Simulation summary

| Formula | Method | Remark | Barrier to pass through the sheet from its deepest physisorption well [eV] |
|---|---|---|---|
| single NO molecule on a free-standing nanoporous h-BN monolayer (one N and its three nearest neighbours removed, 6 pore-edge atoms substituted by O) | HSE06-D3(BJ) on r2SCAN+rVV10 geometries | r2SCAN+rVV10 missed its lab check on the few such cases measured; a lower site may be missing; partly strain, at r2SCAN+rVV10's lattice constant | 0.76 |